VSnS₄ (P3̄m1), under uniaxial strain of -0.5% in the [11̄00] direction; PBE+D3(BJ) (remark: doubtful); N(E) within ~0.2 eV of EF 0.291 states/eV per atom; spin polarisation of the electronic states near the Fermi level 91.21 %
ordered Al₀.₅In₀.₅ (P4/mmm); DFT-r2SCAN; N(E) within ~0.2 eV of EF 0.408 states/eV per atom; Fermi velocity averaged over the Fermi surface 14.68 10⁵ m/s
AuBi₃ (P4/mmm), P = 2 GPa; PBE+D3(BJ); N(E) within ~0.2 eV of EF 0.456 states/eV per atom; Fermi velocity averaged over the Fermi surface 11.06 10⁵ m/s
β-MoGe2 (I4/mmm); DFT-PBE; N(E) within ~0.2 eV of EF 0.255 states/eV per atom; Fermi velocity averaged over the Fermi surface 3.866 10⁵ m/s